{"formula": "AlLiK2P2", "sg": "Ibam, No. 72", "case": "(101)-oriented surface, top layer KP, then LiAl", "xc": "r2SCAN", "empty surface states below conduction bottom [eV]": 0.37, "tensile surface stress averaged over directions [N/m]": 0.3}
{"formula": "In2TeO6", "sg": "P321", "case": "Mg on In's site, site 3f at 0.71 0 0.5", "xc": "r2SCAN with HSE06 band edges", "remark": "further charges may be stable", "emission width at 300 K (electron capture at charge 0) [eV]": 0.65}
{"formula": "W2CuLi2O8", "sg": "P-1, No. 2", "case": "(101)-oriented surface, top layer O, then Li, from the bulk band edges", "xc": "HSE06", "electron affinity [eV]": 4.57}
{"formula": "ZnMg3Se4", "sg": "P-43m, No. 215", "case": "Zn-site vacancy (VZn), in the growth regime where the defect forms most readily", "xc": "r2SCAN+rVV10 with HSE06 band edges", "formation energy with Fermi level at valence band top (charge +2) [eV]": 1.29, "formation energy with Fermi level at valence band top (charge -1) [eV]": 3.35, "formation energy with Fermi level at valence band top (charge -2) [eV]": 5.18}
{"formula": "baddeleyite (zirconium(IV) oxide)", "case": "C-on-O substitution (CO), on the 4e position, fractional coordinates 0.43, 0.17, 0.66", "xc": "DD-RSH-CAM", "transition level above valence band (+4/+3) [eV]": 3.22, "transition level below conduction band (+4/+3) [eV]": 3.06, "transition level above valence band (-1/-2) [eV]": 4.03, "transition level below conduction band (-1/-2) [eV]": 2.24}
{"formula": "ScGeO", "sg": "P4/nmm, No. 129", "case": "(100)-oriented surface, top layer ScGeO, then ScGeO", "xc": "r2SCAN", "tensile surface stress averaged over directions [N/m]": 0.9}
{"formula": "Sr2MgTeO6", "sg": "C2/m", "case": "Te vacancy, in the growth that favours it most", "xc": "r2SCAN with HSE06 band edges", "formation energy with Fermi level at valence band top (charge -3) [eV]": 15.66, "formation energy with Fermi level at valence band top (charge -4) [eV]": 18.67, "formation energy with Fermi level at valence band top (charge -5) [eV]": 21.59, "formation energy with Fermi level at valence band top (charge -6) [eV]": 25.28}
{"formula": "Sr7GeN6", "sg": "Pbcn, No. 60", "case": "Cr-on-Ge substitution (CrGe)", "xc": "r2SCAN with HSE06 band edges", "remark": "further charges may be stable", "zero phonon line (hole capture at charge +1) [eV]": 1.37, "relaxation energy (hole capture at charge +1) [eV]": 0.36, "mean phonon energy (hole capture at charge +1) [meV]": 75, "lower bound on the Huang Rhys factor (hole capture at charge +1)": 4.7, "classical barrier to nonradiative capture (hole capture at charge +1) [eV]": 0.72, "emission peak if radiative (hole capture at charge +1) [eV]": 1.01}
{"formula": "Ag4SiO4 (silver orthosilicate)", "sg": "P42/n, No. 86", "case": "Si-site vacancy (VSi)", "xc": "r2SCAN with HSE06 band edges", "remark": "further charges may be stable", "transition level above valence band (+1/-2) [eV]": 0.70, "transition level below conduction band (+1/-2) [eV]": 1.15, "transition level above valence band (-2/-3) [eV]": 1.70, "transition level below conduction band (-2/-3) [eV]": 0.15}
{"formula": "Bi3O2S3", "sg": "I4/mmm, No. 139", "case": "neutral O-site vacancy (VO), O-rich", "xc": "r2SCAN+rVV10", "unrelaxed formation energy [eV]": 3.90, "change of net moment [μB]": 0.0}
{"formula": "Os2DySi2", "sg": "I4/mmm, No. 139", "case": "neutral Os-site vacancy (VOs), Os-rich", "xc": "r2SCAN", "defect formation energy [eV]": 1.95}
{"formula": "Sb2SeS2", "sg": "R-3m", "case": "(0001) surface, ending in S over Sb, from the bulk band edges", "xc": "r2SCAN+rVV10", "electron affinity [eV]": 5.12}
{"formula": "GeAsP", "sg": "P21, No. 4", "xc": "HSE06", "theoretical layer band gap [eV]": 2.49}
{"formula": "CuPd3Zr2", "sg": "P4mm, No. 99", "case": "(100)-oriented surface, top layer a half layer of ZrPd2, then ZrPdCu", "xc": "r2SCAN", "outer atoms move out from slab middle (Zr) [Å]": -0.14}
{"formula": "Ti3As", "sg": "P42/n", "case": "(001) surface, ending in As (out of TiAs) over Ti (out of TiAs) and Ti", "xc": "r2SCAN", "surface energy [J/m²]": 1.86}
{"formula": "Mg6ScCa", "sg": "P-6m2, No. 187", "case": "(10-10)-oriented surface, top layer 2 Mg, then CaMg and, on the other side, top layer 2 Mg, then Mg", "xc": "r2SCAN", "mean surface energy [J/m²]": 0.77, "mean tensile surface stress averaged over directions [N/m]": 0.0}
{"formula": "AuCaAs", "sg": "P63/mmc, No. 194", "case": "(10-11)-oriented surface, top layer a half layer of Ca, then Au", "xc": "r2SCAN", "work function [eV]": 3.02}
{"formula": "SnSrS2", "sg": "P21/c, No. 14", "case": "(001)-oriented surface, top layer S, then Sn, from the bulk band edges", "xc": "HSE06", "ionization potential [eV]": 4.41}
{"formula": "Nb8BaO14", "sg": "Pbam, No. 55", "case": "(110)-oriented surface, top layer Ba2O2, then Nb, from the bulk band edges", "xc": "HSE06", "ionization potential [eV]": 3.21}
{"formula": "Al18W2Mg3", "sg": "Fd-3m, No. 227", "case": "(111)-oriented surface, top layer 6 Al, then 3 Al", "xc": "r2SCAN", "work function [eV]": 4.06}
{"formula": "beta-gallium sesquioxide", "case": "Zr-Al pair (ZrGa–AlGa)", "xc": "HSE06", "binding energy (positive if they attract) (Fermi level at the host's own trapped hole's level) [eV]": 0.03, "binding energy (positive if they attract) (Fermi level at mid-gap) [eV]": 0.03, "binding energy (positive if they attract) (Fermi level at the conduction band's bottom) [eV]": 0.03, "binding energy (positive if they attract) (between neutral defects) [eV]": 0.03}
{"formula": "ScPdF6", "sg": "P-1, No. 2", "case": "(10-1)-oriented surface, top layer F, then 2 F", "xc": "r2SCAN", "surface energy [J/m²]": 0.49}
{"formula": "Sn2Zn2AsP3", "sg": "C2, No. 5", "case": "P-site vacancy (VP), growth environment most conducive to this defect, lattice site 4c (0.25, 0.26, 0.77)", "xc": "r2SCAN with HSE06 band edges", "remark": "further charges may be stable", "formation energy with Fermi level at valence band top (charge 0) [eV]": 1.35, "formation energy with Fermi level at valence band top (charge -1) [eV]": 2.26}
{"formula": "MoNb9O25", "sg": "C2, No. 5", "case": "(10-1)-oriented surface, top layer O, then Nb, O (out of NbO), a half layer of O, Nb (out of NbO), O, O and O", "xc": "r2SCAN+U", "outer atoms move out from slab middle (O) [Å]": 0.22}
{"formula": "Sc11Ge10", "sg": "I4/mmm", "case": "Ge and Sc on each other's sites, charge: 0", "xc": "r2SCAN", "energy to exchange two nearby atoms [eV]": 0.95}
{"formula": "CuGa0.5Sc0.5O2", "sg": "R-3m, No. 166", "case": "random alloy", "xc": "r2SCAN", "mean nearest neighbour distances (Sc–O) [Å]": 2.11, "mean nearest neighbour distances (Ga–O) [Å]": 2.00}
{"formula": "RhMoNb2", "sg": "P4/mmm, No. 123", "case": "(101)-oriented surface, top layer Nb, then Rh", "xc": "r2SCAN", "work function [eV]": 3.98}
{"formula": "RhSrTeO6", "sg": "P312, No. 149", "case": "(10-10)-oriented surface, top layer a half layer of SrO2, then Te, from the bulk band edges", "xc": "HSE06", "ionization potential [eV]": 5.77}
{"formula": "C9H10N4S2", "sg": "P-1, No. 2", "case": "self-trapped hole", "xc": "r2SCAN+rVV10", "trapping energy [eV]": 0.22, "level above valence band [eV]": 0.64, "distortion energy [eV]": 0.42}
{"formula": "Ga2MgSiAs4", "sg": "I-42m, No. 121", "case": "Mg-site vacancy (VMg), in the growth regime where the defect forms most readily", "xc": "r2SCAN with HSE06 band edges", "formation energy with Fermi level at valence band top (charge -1) [eV]": 2.43, "formation energy with Fermi level at valence band top (charge -2) [eV]": 3.18}
{"formula": "orthorhombic SiP2", "sg": "Pnma", "case": "(001) surface, ending in P over 2 P, from the bulk band edges", "xc": "r2SCAN+rVV10", "electron affinity [eV]": 4.28}
{"formula": "Zn4CdTe4S", "sg": "Imm2, No. 44", "case": "F-on-S substitution (FS), in the growth regime where the defect forms most readily", "xc": "r2SCAN+rVV10 with HSE06 band edges", "formation energy with Fermi level at valence band top (charge +1) [eV]": 0.28, "formation energy with Fermi level at valence band top (charge 0) [eV]": 1.62, "formation energy with Fermi level at valence band top (charge -1) [eV]": 2.55}